DFT results

When the reaction O-P(NMe2)2* + H2O → O-P(NMe2)(OH)* + HNMe2 (co-reactant's ligand exchange; following O-H* + P(NMe2)3 → O-P(NMe2)2* + HNMe2; the grafted P is bonded to one O of the surface) on low-cristobalite SiO₂(101) carrying 4.9 single (Q³) SiOH groups per 100 Å² (calculated in a cell of 1.63 square nanometers) is calculated with HSE06-D3(BJ)//r²SCAN+rVV10 with a ωB97M-V cluster correction (remark: not checked against measurements), the E_ads before reaction (negative = bound) is -0.77 eV, the energy of the separated products relative to the separated reactants is -0.04 eV, the ΔE (separated reactants → adsorbed products, before desorption) is -0.73 eV and the desorption energy of the gas-phase product is 0.69 eV.